Computed values

HSE06 run on ZrNbSi₂Sb₂ (P4mm, no. 99) (remark: doubtful: it includes the strain energy of another functional's geometry) finished: energy of formation = -0.61 eV/atom
RPA@r²SCAN run on CsCl-type PbSe finished: energy of formation = -0.41 eV/atom; vs experiment: PbSe (Fm-3m): formation enthalpy = -98.5 kJ/mol (298.15 K)
PBEsol0 run on RbVBr3 (P63/mmc), +1.5% uniaxial strain along [1-100] finished: computed band gap = 3.87 eV
HSE06 run on barium bismuth tantalum oxide (Ba₂BiTaO₆) (R3̄, no. 148) finished: volume = 15.7 Å³/atom
PBEsol run on TiMnV₄Mo₂ intermetallic (Pmmn, no. 59) finished: density of states within about 0.4 eV of the Fermi level = 1.074 states/eV per atom
PBEsol run on Ta3Co4Al (P4/mmm) finished: volume = 13.1 Å³/atom
PBEsol run on In₄Al₃As₄P₃ (R3m, no. 160), at 6 GPa finished: mean electron mass = 0.36 m_e
MACE-MPA-0+D3(BJ) (machine-learned potential) run on lutetium sulfide (Lu₂S₃) (R3̄m, no. 166), -1% biaxial strain in the (0001) plane finished: energy relative to the unstrained cell = 1.745 meV/atom, mean in-plane stress, positive in tension = -1.186 GPa
PET-OMat-S (machine-learned potential) run on PtPd3Ni2Si3 (Amm2), -0.75% biaxial strain in the (001) plane finished: energy relative to the unstrained cell = 0.924 meV/atom, mean in-plane stress, positive in tension = -1.509 GPa
r²SCAN+rVV10 run on lanthanum scandium gallium oxide (La₂ScGaO₆) (C2/m, no. 12) finished: mean electron mass = 0.97 m_e
r2SCAN run on Mg₅Y intermetallic (C2/m, no. 12) finished: density of states within about 0.2 eV of the Fermi level = 0.491 states/eV per atom, energy relative to the Cmmm structure = 29.90 meV/atom
HSE06 run on CaCdPH (P63mc), -1% biaxial strain in the (0001) plane finished: lattice constant a = 4.206 Å, lattice constant c = 9.903 Å, density = 4.038 g/cm³, mean distance to the nearest neighbour = 2.199 Å, shortest distance from P to its first shell of neighbours = 2.563 Å, longest distance from P to its first shell of neighbours = 2.563 Å
MACE-MPA-0 (machine-learned potential) run on magnesium mercury zinc oxide (MgHgZn₂O₄) (I4̄2m, no. 121) finished: volume = 13.6 Å³/atom
r²SCANh run on cadmium scandium tin oxide (CdSc₂SnO₆) (R3, no. 146), +1% uniaxial strain along [0001] finished: onset of strong absorption (10 per μm) = 5.141 eV, reflectance at 589 nm = 11.44 %, refractive index at 589 nm = 2.022, extinction coefficient at 589 nm = 0.000, refractive index at 193 nm = 2.650, extinction coefficient at 193 nm = 0.643
HSE06 run on scandium gallium aluminum nitride (ScGaAlN₃) (P3m1, no. 156) finished: computed band gap = 2.55 eV
PET-OMAD-S (machine-learned potential) run on Cd₂SnSe₃S (Cc, no. 9) finished: volume = 27.5 Å³/atom
PBEsol run on La₂SbTe (Fd3̄m, no. 227) finished: energy of formation = -1.46 eV/atom
r²SCAN+D3(BJ) run on HgF (I4/mmm) finished: lowest optical phonon at the zone centre (negative if imaginary) = 43.40 cm⁻¹
HISS run on Mn₃Pt₅ intermetallic (P2/m, no. 10), +0.5% biaxial strain in the (001) plane finished: net moment = 0.00 μB/atom
r2SCAN run on RbIrSbO6 (P312) finished: density = 5.399 g/cm³, mean distance to the nearest neighbour = 2.057 Å, lattice constant a = 5.268 Å, lattice constant c = 6.341 Å, mean distance from the Sb site to its 6 nearest neighbours = 2.005 Å
PBEsol run on NbOs₃ intermetallic (Pm3̄m, no. 221) (remark: doubtful) finished: elastic constant C11 = 541.1 GPa
r2SCAN run on CaPd₆Bi intermetallic (Cmmm, no. 65), Cmmm order finished: energy of formation = -0.41 eV/atom
PBEsol run on AgPS (Pnma, no. 62), +4.5% shear strain between [010] and [100] finished: computed band gap = 0.00 eV
PBEsol+DMFT run on TaMoAuAl5 (Pmm2) finished: largest lasting moment of a d shell in the paramagnet = 0.087 μB, largest instantaneous moment of a d shell = 1.698 μB, mass enhancement of the quasiparticles = 1.038
EAM (force field) run on Ni2Mo (P63/mmc) finished: lowest optical phonon at the zone centre (negative if imaginary) = 60.19 cm⁻¹
PBEsol run on chromium platinum fluoride (CrPtF₆) (P1̄, no. 2) finished: net moment = 0.25 μB/atom
optPBE-vdW run on strontium gallium silicide (Sr₄Ga₃Si) (Pmm2, no. 25) finished: density of states within about 0.2 eV of the Fermi level = 0.773 states/eV per atom
r2SCAN run on lead cadmium oxide (Pb₂CdO₃) (I4/mmm, no. 139) finished: hole mass (harmonic mean over directions) = 0.496 m_e
r2SCAN run on magnesium scandium tin oxide (MgSc₂SnO₆) (P6̄m2, no. 187) finished: energy of formation = -2.92 eV/atom
r2SCAN run on Fe5Pt4Ni (Pmmm) finished: density of states within about 0.2 eV of the Fermi level = 0.584 states/eV per atom, spin polarisation near the Fermi level = -47.61 %, largest spin moment on one atom = 3.169 μB
MN15 run on magnesium mercury zinc telluride (Mg₂HgZn₂Te₅) (I4̄m2, no. 119) finished: computed smallest direct gap = 2.699 eV
HSE06 run on Nb₂VSe₄Te₂ (P3m1, no. 156) finished: density of states within about 0.2 eV of the Fermi level = 0.146 states/eV per atom, spin polarisation near the Fermi level = -72.57 %, largest spin moment on one atom = 1.458 μB